Simulation summary

At the DFT-PBEsol level, the La1 Pb1 (001) surface (space group I41/amd) (11.0 Å film) shows a surface energy of 0.61 J m⁻².
According to DFT (r2SCAN), the La1 Pd2 Sn2 (010) surface (space group C2/m) (6.8 Å film) has a surface energy of 1.21 J m⁻².
According to PET-MAD-S 1.6 (machine-learned potential), the Ge2 Ru1 Zr2 (100) surface (space group P4/mbm) (6.4 Å film) has a surface energy of 2.06 J m⁻².
At the DFT (r2SCAN) level, the (11-20) surface of ScSb (space group P63/mmc) (10.2 Å film) shows a surface energy of 1.11 J m⁻².
At the HSE12 level, the CmCl3 (10-10) surface (space group P63/m) (12.7 Å film) (remark: doubtful: it includes the strain energy of another functional's geometry) shows a surface energy of 0.08 J m⁻².
At the r2SCAN+D4 level, the Cu2 In1 (001) surface (space group Cmcm) (10.7 Å film) shows a surface energy of 1.20 J m⁻².
At the PET-MAD-S 1.6 (machine-learned potential) level, the Bi1 La1 Y1 (100) surface (space group P4/nmm) (6.9 Å film) shows a surface energy of 0.97 J m⁻².
According to DFT-PBEsol, the C2 N2 Ti3 V1 (010) surface (space group Cm) (4.5 Å film) has a surface energy of 3.39 J m⁻².